Calculated properties

Calculations on gaseous AlMe(OH) (name: hydroxo(methyl)aluminium) with binary-encounter-Bethe (BEB) theory on G0W0 levels//ωB97X-D3(BJ) (remark: not checked against measurements) yield a 50 eV total electron ionisation (EI) cross-section of 8.34 Å², a 70 eV total electron ionisation (EI) cross-section of 8.64 Å², a 100 eV total electron ionisation (EI) cross-section of 8.28 Å², a 200 eV total electron ionisation (EI) cross-section of 6.45 Å², a 500 eV total electron ionisation (EI) cross-section of 3.74 Å² and a 1000 eV total electron ionisation (EI) cross-section of 2.26 Å². Calculations on gaseous Ta(NMe2)3 (name: tris(dimethylamido)tantalum) with binary-encounter-Bethe (BEB) theory on G0W0 levels//ωB97X-D3(BJ) (remark: not checked against measurements) yield a 50 eV total electron ionisation (EI) cross-section of 33.1 Å², a 70 eV total electron ionisation (EI) cross-section of 34.1 Å², a 100 eV total electron ionisation (EI) cross-section of 32.6 Å², a 200 eV total electron ionisation (EI) cross-section of 25.4 Å², a 500 eV total electron ionisation (EI) cross-section of 14.7 Å² and a 1000 eV total electron ionisation (EI) cross-section of 8.84 Å². Calculations on gaseous Hacnac (name: 4-methylamino-3-penten-2-one) with binary-encounter-Bethe (BEB) theory on G0W0 levels//ωB97X-D3(BJ) (remark: not checked against measurements) yield a 50 eV total electron ionisation (EI) cross-section of 18.8 Å², a 70 eV total electron ionisation (EI) cross-section of 20.0 Å², a 100 eV total electron ionisation (EI) cross-section of 19.6 Å², a 200 eV total electron ionisation (EI) cross-section of 15.7 Å², a 500 eV total electron ionisation (EI) cross-section of 9.31 Å² and a 1000 eV total electron ionisation (EI) cross-section of 5.66 Å². Calculations on gaseous Ru(tBu-dad) (name: (1,4-di-tert-butyl-1,4-diazabutadiene)ruthenium) with binary-encounter-Bethe (BEB) theory on G0W0 levels//ωB97X-D3(BJ) (remark: not checked against measurements; a ground state's spin is unsure) yield a 50 eV total electron ionisation (EI) cross-section of 41.5 Å², a 70 eV total electron ionisation (EI) cross-section of 43.2 Å², a 100 eV total electron ionisation (EI) cross-section of 41.6 Å², a 200 eV total electron ionisation (EI) cross-section of 32.7 Å², a 500 eV total electron ionisation (EI) cross-section of 19.1 Å² and a 1000 eV total electron ionisation (EI) cross-section of 11.5 Å². Calculations on gaseous Ni(OH)(iPr-amd) (name: (N,N'-diisopropylacetamidinato)(hydroxo)nickel) with binary-encounter-Bethe (BEB) theory on G0W0 levels//ωB97X-D3(BJ) (remark: not checked against measurements) yield a 50 eV total electron ionisation (EI) cross-section of 28.7 Å², a 70 eV total electron ionisation (EI) cross-section of 31.2 Å², a 100 eV total electron ionisation (EI) cross-section of 31.2 Å², a 200 eV total electron ionisation (EI) cross-section of 26.0 Å², a 500 eV total electron ionisation (EI) cross-section of 16.0 Å² and a 1000 eV total electron ionisation (EI) cross-section of 9.90 Å². Calculations on gaseous La(NHMe)3 (name: tris(methylamido)lanthanum) with binary-encounter-Bethe (BEB) theory on Hartree-Fock orbitals with an ωB97M-V threshold (remark: not checked against measurements) yield a 50 eV total electron ionisation (EI) cross-section of 20.5 Å², a 70 eV total electron ionisation (EI) cross-section of 21.7 Å², a 100 eV total electron ionisation (EI) cross-section of 21.1 Å², a 200 eV total electron ionisation (EI) cross-section of 16.7 Å², a 500 eV total electron ionisation (EI) cross-section of 9.78 Å² and a 1000 eV total electron ionisation (EI) cross-section of 5.92 Å². With binary-encounter-Bethe (BEB) theory on G0W0 levels//ωB97X-D3(BJ), we obtain for gaseous Ti(NHMe)(NMe2)3 (name: tris(dimethylamido)(methylamido)titanium) (remark: not checked against measurements) a 50 eV total electron ionisation (EI) cross-section of 35.5 Å², a 70 eV total electron ionisation (EI) cross-section of 37.4 Å², a 100 eV total electron ionisation (EI) cross-section of 36.2 Å², a 200 eV total electron ionisation (EI) cross-section of 28.7 Å², a 500 eV total electron ionisation (EI) cross-section of 16.8 Å² and a 1000 eV total electron ionisation (EI) cross-section of 10.2 Å². With binary-encounter-Bethe (BEB) theory on G0W0 levels//ωB97X-D3(BJ), we obtain for gaseous WCp(NO) (name: (cyclopentadienyl)(nitrosyl)tungsten) (remark: not checked against measurements; a ground state's spin is unsure; spin-contaminated) a 50 eV total electron ionisation (EI) cross-section of 21.3 Å², a 70 eV total electron ionisation (EI) cross-section of 22.3 Å², a 100 eV total electron ionisation (EI) cross-section of 21.6 Å², a 200 eV total electron ionisation (EI) cross-section of 17.1 Å², a 500 eV total electron ionisation (EI) cross-section of 10.1 Å² and a 1000 eV total electron ionisation (EI) cross-section of 6.11 Å².